[r²SCAN] ZrRh2Au (space group P4/mmm): interband imaginary permittivity ε″ at 3 eV = 34, interband imaginary permittivity ε″ at 5 eV = 8.3